| formula | space group | system | theory | remark | result |
|---|---|---|---|---|---|
| orthorhombic O7P2V | I2_12_12_1 | - | HSE06 | - | theoretical direct gap Eg^dir 4.28 eV |
| BeZn2Si3As6 | Pna21 | (210) surface | r2SCAN | may be polar | surface energy γ 0.75 J/m2 |